Calculated properties

Formula & Symmetry & Case & Functional & Result \\
\hline
Sc$_{6}$Si$_{2}$C & #225 & Hf$_\text{Sc}$ defect, site fraction 1/24 & DFT-r2SCAN & cell parameter a 8.754 Å; ⟨d$_{NN}$⟩ at the dopant site 2.220 Å; lattice volume change on a per-atom basis -0.239 % \\
Sc5Pb3 & P63/mcm & Sb substituting for Pb, 1 in 12 & DFT-r2SCAN & cell parameter a 8.514 Å; length of lattice vector c 6.172 Å; mean dopant–neighbour distance over the 11 closest atoms 3.177 Å; lattice volume change on a per-atom basis -0.470 % \\
Ga$_{2}$B$_{3}$N$_{5}$ & #8 & - & DFT-r2SCAN & cell parameter a 9.196 Å; b-axis length 2.779 Å; length of lattice vector c 6.956 Å \\
SrScCuSeTe$_{2}$ & #63 & - & DFT-PBEsol & cell parameter a 4.120 Å; b-axis length 13.99 Å; length of lattice vector c 10.32 Å \\
Ca2SbAt & R-3m & S substituting for At, 1 in 7 & DFT-r2SCAN & cell parameter a 4.598 Å; length of lattice vector c 22.70 Å; mean dopant–neighbour distance over the 6 closest atoms 3.115 Å; lattice volume change on a per-atom basis -4.666 % \\
Zn$_{6}$S$_{5}$Se & #21 & - & DFT-HSE06 & cell parameter a 5.471 Å; b-axis length 16.41 Å; length of lattice vector c 5.471 Å; D$_{calc}$ 4.270 g/cm3; avg. NN distance r$_{NN}$ 2.360 Å; average nearest-neighbor distance around Zn (CN = 4) 2.369 Å \\
Zr$_{2}$TiVC$_{4}$ & #160 & - & DFT-r2SCAN & cell parameter a 3.178 Å; length of lattice vector c 30.90 Å; D$_{calc}$ 6.069 g/cm3; avg. NN distance r$_{NN}$ 2.223 Å; shortest interatomic contact 2.156 Å \\
Rb$_{2}$HgC$_{4}$N$_{4}$ & #227 & B$_\text{C}$ defect, site fraction 1/16 & DFT-HSE06 & cell parameter a 9.412 Å; length of lattice vector c 13.35 Å; ⟨d$_{NN}$⟩ at the dopant site 1.265 Å; lattice volume change on a per-atom basis 0.222 % \\
ε-FeSi & P213 & Ir substituting for Si, 6.25% Ir & DFT-r2SCAN & cell parameter a 4.482 Å; mean dopant–neighbour distance over the 13 closest atoms 2.594 Å; lattice volume change on a per-atom basis 5.453 % \\
CaCoMnGe2 & I-4m2 & - & DFT-PBEsol & cell parameter a 3.926 Å; length of lattice vector c 10.50 Å \\
Mg$_{2}$Cd$_{2}$ZnS$_{5}$ & #8 & Ga$_\text{Cd}$ defect (site 1 of 2), 16.7% Ga doping & DFT-r2SCAN & cell parameter a 13.31 Å; b-axis length 4.009 Å; length of lattice vector c 9.882 Å; mean dopant–neighbour distance over the 4 closest atoms 2.447 Å; lattice volume change on a per-atom basis -0.196 % \\
BaAu2ZnIn & I-4m2 & - & DFT-r2SCAN & cell parameter a 4.534 Å; length of lattice vector c 12.01 Å; D$_{calc}$ 9.570 g/cm3; avg. NN distance r$_{NN}$ 2.908 Å; shortest interatomic contact 2.757 Å \\